Simulation summary

As measured, TiNiGe (Pnma) has a density of 7.11 g/cm³ (NiTiSi type, 293 K, X-ray density, X-ray diffraction). Calculations on TiNiGe (Pnma) with r²SCAN yield a density of 7.23 g/cm³, an energy above competing phases of 48 meV/atom, a cohesive energy of 5.11 eV/atom and a states at Fermi level of 0.12 per eV per atom. With r²SCAN+rVV10, we obtain for BaCuHSe (#129) a calculated band gap of 1.5 eV. Calculations on La4Mn3I (#229) with PBE yield a volume of 27 Å³/atom. Experimentally, Ba2PbO4 (tetragonal, I4/mmm) has a density of 7.34 g/cm³. Calculations on Ba2PbO4 (barium orthoplumbate) (#138) with r²SCAN yield a density of 7.26 g/cm³, an energy above competing phases of -25 meV/atom and a cohesive energy of 4.80 eV/atom. With r²SCAN+rVV10, we obtain for VMnAs2 (P-3m1) a net magnetic moment of 0.0 μB/atom. With HSE06+D3, we obtain for ScSI (#59) a net magnetic moment of 0.0 μB/atom. With r²SCAN, we obtain for CuSnO3 (copper stannate) (#9) a calculated least direct gap of 0.95 eV. Calculations on YCoRuSi2 (#119) with r²SCAN yield a volume of 16 Å³/atom. With r²SCAN, we obtain for NaSrSb (P63/mmc) a formation energy of -1.0 eV/atom. With HSE06, we obtain for Rb3Pt2Sc3S10 (C2/m) a calculated band gap of 2.2 eV. Calculations on Sr2IrVO6 (#12) with r²SCAN yield a volume of 12 Å³/atom. Experimentally, TiO2 (P42/mnm) has a smallest direct gap of 3.2 eV (rutile). Calculations on rutile TiO2 (P42/mnm) with HSE06 yield a calculated least direct gap of 3.39 eV. With r²SCAN+U, we obtain for MnWMoO7 (R3) a largest atomic moment of 4.20 μB, a magnetisation of 0.00 T and a lead of parallel spins over the best other order of -2 meV per magnetic atom. With r²SCAN+rVV10, we obtain for Ag8Ge (I4/mmm) a volume of 17 Å³/atom. Calculations on La3Al2I2 (#12) with PBE yield a largest atomic moment of 0.13 μB, a magnetisation of 0.02 T, a size of the spin polarisation at Fermi level of 8 % and a lead of parallel spins over the best other order of 3 meV per magnetic atom. Calculations on KMgAlWO6 (P312) with r²SCAN+rVV10 yield a shear modulus of 34.2 GPa and a Young's modulus of 87.8 GPa. With PBE, we obtain for CrU2N3 (#71) a density of 12.59 g/cm³, an energy above competing phases of -25 meV/atom, a cohesive energy of 6.57 eV/atom and a states at Fermi level of 1.00 per eV per atom. Calculations on Sr2Bi2O2Se3 (#12) with r²SCAN yield a net magnetic moment of 0.0 μB/atom. With r²SCAN, we obtain for Pd2Pb13Bi2 (I4/mmm) a formation energy of 0.0 eV/atom. Calculations on NaNbS2 (P63/mmc) (start: r²SCAN) with G0W0@r²SCAN yield a least direct gap by G0W0 from r2SCAN of 1.86 eV and an excess of the least direct gap over the band gap by G0W0 from r2SCAN of 0.74 eV. With LDA, we obtain for Gd3Mg5Tl4 (#10) a net magnetic moment of 0.0 μB/atom. Calculations on WO(PO4) (#33) with r²SCAN+U yield a formation energy of -2.3 eV/atom. With r²SCAN, we obtain for Rb2Sr(O2)2 (#70) a formation energy of -1.5 eV/atom. With HSE06, we obtain for ordered Hg0.5Cd0.5O (#8) a calculated least direct gap of 1.74 eV and a density of 9.12 g/cm³. Calculations on CaYbO2 (#166) with r²SCAN yield a density of 7.41 g/cm³, an energy above competing phases of 11 meV/atom and a cohesive energy of 5.63 eV/atom. Calculations on Hf9Mo3Re2 (P63/mmc) with r²SCAN yield a volume of 20 Å³/atom. With PBEsol, we obtain for Mg2CdBi2 (#156) a formation energy of -0.1 eV/atom. As measured, AgO (P21/c) has a density of 7.483 g/cm³ (298 K). With r²SCAN, we obtain for monoclinic silver(II) oxide a density of 7.60 g/cm³ and a cohesive energy of 3.01 eV/atom. Calculations on EuBO3 (europium borate) (#19) with r²SCAN yield a formation energy of -2.9 eV/atom. With r²SCAN+rVV10, we obtain for Tl2CdSiS4 (#121) a formation energy of -0.7 eV/atom. Calculations on Mg3Ni4O8 (#166) with r²SCAN+U yield a density of 5.03 g/cm³ and an energy above competing phases of -3 meV/atom. With r²SCAN, we obtain for WMoO3N (#7) a density of 8.28 g/cm³ and a cohesive energy of 6.11 eV/atom.